Computed values

* N_O accompanied by added F near the interface of an a-SiO2 layer on a-InGaZnO4 (model #2), a-InGaZnO4 side of interface 1, d = 3.5 Å: HSE06 (remark: one site in one model; the glass itself may hold the carrier; includes a wider rearrangement of the stack; an unsure charge correction; this method missed its lab check) defect level (+3/+1) above EV of a-InGaZnO4 2.16 eV, defect level (+3/-2) above EV of a-InGaZnO4 2.18 eV
* O vacancy with 2 neighboring O replaced by 2 N, near the a-Al2O3/a-InGaZnO4 interface, a-Al2O3 side of interface 1, d = 2.0 Å: r2SCAN (remark: one site in one model; one charge is only metastable; the glass itself may hold the carrier; includes a wider rearrangement of the stack; the same calculation in HSE06 missed its lab check) defect level (+1/0) above EV of a-InGaZnO4 2.16 eV